Simulation summary

rhodium ditelluride (C2/m, monoclinic) / r2SCAN / C$_{abs}$/V of a small sphere in water (400–700 nm): 10 μm²/μm³ / C$_{abs}$/V of a small sphere in water (700–1350 nm): 3.5 μm²/μm³